We ran r²SCAN on CuAgAl₂S₃Te in P1 (50% unlike-species pairs, P1 ordering) and found that its energy difference ΔE with respect to the P1 arrangement having 67% dissimilar-atom pairs is 51.92 meV per atom.
When MgIn₂SeSTe₂ in Cm is calculated with GGA-PBEsol, the energy difference ΔE with respect to the P1 arrangement having 67% dissimilar-atom pairs is 12.26 meV per atom.
When Ag₂CdGeTe₃S in Cm (67% unlike-species pairs, Cm ordering) is calculated with r²SCAN, the energy difference ΔE with respect to the P1 arrangement having 67% dissimilar-atom pairs is 6.170 meV per atom.
We ran r²SCAN on Ag₂InGaSeTe₃ in Cm (67% unlike-species pairs, Cm ordering) and found that its energy difference ΔE with respect to the P1 arrangement having 67% dissimilar-atom pairs is 18.03 meV per atom.
We ran MACE-MPA-0 (machine-learned potential) on In₅As₂P₂Sb in P1 (44% unlike-species pairs, P1 ordering) and found that its energy difference ΔE with respect to the P1 arrangement having 67% dissimilar-atom pairs is 2.988 meV per atom.
We ran Hartree-Fock on CuAgAl2S2Te2 in C2 (P1 order with 50% unlike pairs) (remark: doubtful: it includes the strain energy of another functional's geometry) and found that its energy difference ΔE with respect to the P1 arrangement having 67% dissimilar-atom pairs is 14.71 meV per atom.
When Zn₅Te₂SSe₂ in P1 (50% unlike-species pairs, P1 ordering) is calculated with Stillinger-Weber (force field), the energy difference ΔE with respect to the P1 arrangement having 67% dissimilar-atom pairs is 1.602 meV per atom.